| crystal | space group | system | functional | remark | result |
|---|---|---|---|---|---|
| V2WMo | Fm-3m | P = 3 GPa | SevenNet-0 (machine-learned potential) | - | lowest optical-branch frequency at the BZ center (negative for an imaginary mode) 131.6 cm-1 |
| MgCd3S3Se | P3m1 | P = 4 GPa | DFT (LDA) | without LO-TO splitting | top zone-centre optical mode 365 cm-1 |
| hcp Cd | P63/mmc | at 6 GPa | DFT-HSE06 | doubtful: the k-mesh, or the interpolation on it, may be too coarse | electronic DOS in a window of about ±0.2 eV centered on the Fermi energy 0.260 states/eV per atom; average v_F 12.00 10⁵ m/s |
| Pd4Ag3Au | R-3m | - | DFT-r2SCAN | - | average volume per atom 16 A^3/atom |
| calcium zinc oxysulfide | P63mc | +0.75% uniaxial strain parallel to [11-20] | DFT-r2SCAN | - | average volume per atom 17 A^3/atom |
| Ca2Zn | I4/mcm | - | DFT-HSE06 | - | calculated band gap 0.0 eV |
| PdSnTe4 | C2/m | - | rev-vdW-DF2 | - | bulk modulus B 41 GPa |
| KLuO2 | R-3m | - | SevenNet-l3i5 (machine-learned potential) | - | lowest optical-branch frequency at the BZ center (negative for an imaginary mode) 96.31 cm-1 |
| TiAl3Co4 | Im-3m | - | DFT-r2SCAN | - | electronic DOS in a window of about ±0.4 eV centered on the Fermi energy 0.585 states/eV per atom; highest zone-center phonon frequency of the computed cell 390.2 cm-1 |
| InGa4Al3As8 | R3m | - | DFT-PBEsol | - | heat of formation -0.3 eV atom⁻¹ |
| CrTiSi3C5 | P3m1 | biaxial ε_∥ = -0.5%, (0001) plane | r2SCAN+rVV10 | - | average volume per atom 11 A^3/atom |
| vaterite calcium carbonate (Ama2 model) | - | - | DFT-PBEsol | - | lowest optical-branch frequency at the BZ center (negative for an imaginary mode) 94.72 cm-1 |